| Compound | Space group | System | Theory | Result |
|---|---|---|---|---|
| cubic CNb | Fm-3m | in tension along [100], other stresses relaxed | r2SCAN | minimum eigenvalue of the acoustic tensor at 5% tensile strain 152.0 GPa |
| Pd2Si | P-62m | Fe2P-type structure, in shear on (0001) along [-12-10], other stresses relaxed | r2SCAN | minimum eigenvalue of the acoustic tensor at 14% shear strain 10.9 GPa |
| PtAl2 | Fm-3m | fluorite-type structure, under a constant hydrostatic tension of 2 GPa, in shear on (001) along [110], other stresses relaxed, stress and strain counted from the hydrostatic state | r2SCAN | minimum eigenvalue of the acoustic tensor at 10.5% shear strain 6.6 GPa |